adsorbed SiHCl on Rh(211) by rev-vdW-DF2 (remark: some starts fell apart, so it may be short-lived) -> minimum bond length from adsorbed-species silicon to surface rhodium 2.29 Å, minimum bond length from adsorbed-species hydrogen to surface rhodium 1.71 Å, intramolecular Si–H bond length of the adsorbed species 1.76 Å, intramolecular Si–Cl bond length of the adsorbed species 2.07 Å
SiH2F2 adsorbed on Si-terminated MnP-type RhSi(011) (axes b < a < c) by rev-vdW-DF2 (remark: some starts fell apart, so it may be short-lived) -> minimum bond length from adsorbed-species silicon to surface rhodium 2.41 Å, minimum bond length from adsorbed-species hydrogen to surface rhodium 1.66 Å, intramolecular F–Si bond length of the adsorbed species 1.62 Å, maximum Si-H bond length within the adsorbate 1.83 Å